Calculated properties

PbAtI (Cm) / rVV10 / K_0: 17 GPa
rhombohedral Zn2HgCdSe4 (R3m, #160) / SevenNet-0 (machine-learned potential) / K_0: 48 GPa